With r2SCAN ΔSCF, we obtain for an O atom (of a hydroxyl; neighbours Ga at 1.87 Å (which has 4 O), Ga at 1.90 Å (4 O); H at 1.000 Å; 1.0 Å from the defect) at interstitial H (charge +1; as a hydroxyl; nearest metals Ga at 2.5 Å, Ga at 2.5 Å, Zn at 2.6 Å, In at 2.9 Å and In at 3.2 Å) in low-density amorphous InGaZnO4 (4.75 g/cm³) (remark: a learned potential made the glass; the structure isn't a minimum in HSE06; without the cell's charged background, about 0.2 eV higher per unit of positive charge) an O 1s BE shift vs. mean O BE of the defect-free film of 2.01 eV.